compound; space group; case; method; remark; result
wurtzite ZnO; P63mc; Cu on Zn's site next to Ga on Zn's site, charge +1, spin 1/2, about C1 symmetry, nucleus: O with 1 Ga at 1.84 Å, 2 Zn at 2.01 Å and 1 Cu at 2.20 Å, 2.2 Å from the atom with the most spin; hybrid DFT (HSE06); -; "isotropic hyperfine interaction with the oxygen-17 nucleus 1.99 MHz; A_dip(¹⁷O) (A∥ = A_iso + 2A_dip) 0.56 MHz; quadrupolar coupling constant χ of oxygen-17 -2.68 MHz; EFG asymmetry parameter η 0.57; N↑ − N↓ in the atom's Voronoi cell 0.000 electrons; local p-channel spin population (PAW-sphere projection) 0.001 electrons"
gas-phase oxidative addition Ru(Me-amd)2(CO) + CH3OH → RuH(Me-amd)2(CH3O)(CO); -; Me-amd: N,N'-dimethylacetamidinate; PW6B95-D3(BJ)//ωB97X-D3(BJ); "the same calculation in ωB97M-V missed its lab check on transition metals' reaction enthalpies; the path may end in a higher isomer of the product"; ΔHr(T = 298 K) 31.4 kJ/mol
non-crystalline SiO₂ having 1.4 free OH groups per nm² of surface; -; one impact of a neutral 25 eV Ne atom, 0 K slab, normal-incidence trajectory whose line lies 0.34 Å from O 0.6 Å under the top and 1.46 Å from Si 1.2 Å under the top; r2SCAN molecular dynamics; "one trajectory, not a mean; a learned potential made the glass"; "largest depth attained by Ne along the inward normal from the uppermost host atom (negative above it) 1.31 angstrom; nearest approach of the impinging particle to any hydrogen atom 1.88 angstrom; nearest approach of the impinging particle to any oxygen atom 1.34 angstrom; nearest approach of the impinging particle to any silicon atom 2.04 angstrom"
bare Ag(111); -; ordered monolayer of the carboxylic acid C12H25NO2 (R-COOH → RCOO* + ½ H2, R = 11-aminoundecyl), 5.56 molecules per nm², 2 per cell; optB88-vdW on rev-vdW-DF2 geometries; "not checked against measurements; noisy by about 0.05 eV"; work function Φ of the uncoated substrate 4.79 eV
GaSe/Al₂Se₃ heterobilayer with polar α-In₂Se₃-type Al₂Se₃; -; 1×1-on-1×1 interface, polar layer strained to the common lattice, its dipole toward GaSe relative to its dipole pointing away; optB86b-vdW; "not checked against measurements; sensitive to the choice of valence shells"; area-normalised change in total energy 0.59 meV Å⁻²
transfer of one hydrogen atom from CH₃OH* to the surface, leaving CH₃O*, on Rh(211) initially covered with 1.7 EtCp groups/nm²; -; supercell area of 1.78 nm²; optB88-vdW//rev-vdW-DF2; "the same calculation in rev-vdW-DF2 missed its lab check on clean surfaces' barriers; any barrier to entering the layer is left out"; Ea,app (from the gas-phase reactant) -0.18 eV
initially bare Mo(110), then modified (added Br: 1.2 per nm²); -; recoil ejection of MoBr from the surface, kick along the outward normal to the group MoBr as a whole with ligands that it shared with its neighbours, which has 10 Mo-Mo and 2 Br-Mo bonds to the surface and whose Mo lies 2.09 Å below the highest atom, 0.84 nm² cell at 0 K, one trajectory after a recoil of 9.467 eV; r2SCAN molecular dynamics; -; maximum substrate atom displacement at the moment of MoBr escape 0.19 angstrom
fluorine-assisted activation H₂* + F* → HF* + H* on Ir(211) precovered with 14.6 F per nm²; -; supercell area of 1.09 nm²; r2SCAN+rVV10//rev-vdW-DF2; "not checked against measurements; the layer rearranges into a higher form than its reference, and a lower one may exist; an adsorbed state may be short-lived; the layer rearranges into a lower form than its reference; the layer has a lower arrangement that the search missed"; reaction energy E_rxn, non-interacting separate adsorbates -1.53 eV
zinc-blende SiGe; -; Ni-on-Si substitution, an ordered alloy, charge -1, spin 1/2, about Cs symmetry, nucleus: Ni with 4 Ge at 2.29 to 2.35 Å, part of the defect and with the most spin; PBEsol on HSE06 geometries; "transition-metal guests' couplings missed their lab check; not the lowest state that a search found; not HSE06's ground state; the orbital term is left out, and may be large"; ⁶¹Ni anisotropic hyperfine interaction constant b (A∥ = a + 2b) 24.2 MHz
TiN(111)–orthorhombic Hf₀.₅Zr₀.₅O₂–TiN(111) sandwich structure with its oxygen content raised by 5.6 atoms/nm²; -; "Ti atom (bonded to 5 N at 2.04 to 2.14 Å; 2.2 Å from the defect's centre; 2.3 Å into the electrode from the electrode's outer plane that the polarization points towards) at an N vacancy (3.5 Å into the electrode from the electrode's outer plane that the polarization points towards) in a stack"; LAK ΔSCF on r2SCAN geometries; "atoms' shifts narrowly missed their lab check; one small model of the interface; the oxide has a head-to-head domain wall"; Ti 2p core-level shift (CLS) referenced to the same atom in the defect-free cell -0.25 eV
oxygen vacancy near the Al₂SiO₅/GaN(0001) interface; -; 0.8 Å into the amorphous Al2SiO5 from interface 1, the Ga face, (0001), of GaN against Al2SiO5, total charge 0, reaction: the O vacancy + H2 → 2 H on its cations; r2SCAN+rVV10; "one path at one site in one model; not checked against measurements"; "transition-state energy relative to the isolated neutral site and gas-phase H₂ 1.20 eV; EFS relative to neutral site + H₂(g) 0.04 eV"
argutite (germanium(IV) oxide); -; Hg-on-Ge substitution, ground-state structure at each charge state q; hybrid DFT (HSE06); not checked against measurements; "(2-/1-) level relative to the valence band maximum 2.45 eV; pressure coefficient of the (-1/-2) charge transition level with respect to the valence band edge 18 meV/GPa; pressure coefficient of EC − ε(-1/-2) 35 meV/GPa"
atomic hydrogen on the Ni-terminated (100) surface of δ-Ni₂Si (lattice axes b < a < c), precovered with 19.1 Si atoms per nm²; -; supercell area of 1.05 nm²; rev-vdW-DF2; "the surface itself rearranges; the layer rearranges into a lower form than its reference; an adsorbed state may be short-lived"; shortest H–Si bond length between adsorbate and surface 1.50 angstrom
one S atom on freestanding graphene with a 21.8° 5-7 tilt boundary; -; -; r2SCAN+rVV10; "r2SCAN+rVV10 missed the one such barrier measured; bonds of the sheet break open"; "transition-state energy ETS for penetration (isolated-atom reference) 4.24 eV; energy relative to an adatom on the pristine sheet, at the transition state for passing through 4.81 eV"
non-crystalline In-Zn oxide of metal composition In:Zn = 1:2; -; "O atom (bonded to 4 Zn; 2.78 Å from the defect) at interstitial H (charge -1; as H on metal; nearest metals Zn at 1.6 Å, In at 1.9 Å, Zn at 2.1 Å, Zn at 2.6 Å and Zn at 3.2 Å)"; LAK on r2SCAN geometries; "such values missed their lab check; a learned potential made the glass; usually not the lowest form at this charge"; ¹⁷O NMR quadrupolar coupling parameter C_Q 1.68 MHz
initially bare hexagonal La₂O₃(0001) after adsorption of 3.3 HBr per nm²; -; 1.20 nm² supercell; r2SCAN+rVV10; a rebuilt layer, which a real surface needn't reach; change in vacuum level on surface modification, aligned to the potential in the slab interior 0.83 eV
adsorbed silver cluster of 4 atoms on clean InP(110); -; lowest-energy structure found, unreacted with the surface; HSE06+D3(BJ)//r2SCAN+rVV10; "the same calculation in r2SCAN+rVV10 missed its lab check; an atom lies within the surface; includes a change of depth between the clusters"; fragmentation energy into adsorbed clusters of 2 and 2 atoms 0.07 eV
hydroxylated α-Al₂O₃(0001) surface with 15.3 bridging OH groups per nm²; -; "W atom (in Cl3HOW; bonded to O and 3 Cl, and to 3 O of the surface) of the adsorbed product of the step O-WCl4* + H2O → O-WCl3(OH)* + HCl (earlier: WCl5 binds at O-H and loses Cl as HCl), surface coverage 0.73 nm⁻²"; r2SCAN on r2SCAN+rVV10 geometries; the product may have lower forms; "net Bader charge of the tungsten atom in the ground state 2.53 e; Bader charge on W in the core-hole state, including the charge of the hole 2.32 e; local spin moment ms(W) in the ground state 0.85 μ_B; spin moment on the tungsten atom in the core-hole final state 0.76 μ_B; core-hole-induced increase in the adsorbate's Bader electron count (overestimates CT) 0.46"
monoclinic zirconium(IV) oxide; P2₁/c; complex formed by a N-on-O substitution and a La-on-Zr substitution, charge -1, spin 1/2, on the O site with 4 Zr at a mean 2.21 Å, about C1 symmetry, nucleus: Zr with 6 O at 2.06 to 2.26 Å and 1 N at 2.28 Å, 2.28 Å from the atom with the most spin; DD-PBE0 on HSE06 geometries; "this charge is never the stable one; the isotropic part is numerically unsure by about 3 MHz; the isotropic part lacks core polarization"; ⁹¹Zr isotropic hyperfine coupling constant 9.83 MHz
bare GaAs(110); -; etch step CH2F2(g) → CH2F (on 1 As) + F (on 1 Ga) (CH2F2 breaking its C-F bond), 1.35 nm² cell; transition-state theory on HSE06-D3(BJ)//r2SCAN+rVV10; not checked against measurements; "log10 of the reaction rate per free site in s⁻¹ from the gas phase at 1 Torr and 25 °C -10.6; log10 of the reaction rate per free site in s⁻¹ from the gas phase at 1 Torr and 250 °C -5.3; log10 of the reaction rate per free site in s⁻¹ from the gas phase at 1 Torr and 600 °C -2.2; base-10 logarithm of the first-order rate constant in s⁻¹ for reaction of the adsorbed reactant at 25 °C -4.9; base-10 logarithm of the first-order rate constant in s⁻¹ for reaction of the adsorbed reactant at 250 °C 2.3; base-10 logarithm of the first-order rate constant in s⁻¹ for reaction of the adsorbed reactant at 600 °C 6.1"
Si(100)-2×1 surface saturated with H–Si–Si–OH dimers, all oriented the same way within a row; -; "N atom (in a molecule with no bond to the surface; bonded to 3 C; accepting an H bond from O) of intact adsorbed NMe3, surface coverage 0.85 nm⁻²"; HSE06 ΔSCF on r2SCAN+rVV10 geometries; the surface is metastable, as it has a lower form; N 1s core-level binding energy (CLBE, from the surface's pre-adsorption vacuum level, aligned to one measured peak) 404.57 eV
monoclinic hafnium(IV) oxide; -; complex formed by a Ca-on-Hf substitution and a C-on-O substitution, charge +2, on the O site with 3 Hf at 2.04 to 2.14 Å, atom: C with 2 O at 1.30 to 1.34 Å, 3 Hf at 2.45 to 2.78 Å and 1 Ca at 2.52 Å, part of the defect; r2SCAN ΔSCF; "such values missed their lab check; less sure, as charge may have moved towards the hole"; "C 1s XPS chemical shift vs. interstitial C (q = +4) -3.51 eV; final-state screening term in ΔEB(C 1s) relative to C_i(q = +4) -0.57 eV"
P2O5-SiO2 glass with an atomic ratio Si:P of 8:1 (model composition Si₃₂P₄O₇₄); -; reaction P=O + HCl → P(Cl)-OH of one molecule with one P=O bond, a 1.45-Å double bond chosen so that both the transition state and the product are low in energy, with 4 O on the attacked P and 1 P on the double-bonded O; PBE0-D3(BJ) on r2SCAN+rVV10 geometries; "barely checked against measurements; the glass is a bond-switching model; probably about 0.2 eV too low, to judge by coupled cluster on molecules; a higher saddle may lie on the way"; "reaction barrier measured from the free molecule and the empty glass 0.98 eV; activation energy relative to the molecule's lowest-energy state next to the bond 0.06 eV"
beta-Si3N4; P63/m; Hf on Si's site next to Mg on Si's site, net spin 0 μB at charge 0 and 1 μB at charge -1; hybrid DFT (HSE06); such energies were too low in their lab check; "vertical transition energy for radiative electron capture, initial charge state 0 1.40 eV; vertical absorption energy for exciting a valence band electron to the defect at charge 0 4.37 eV"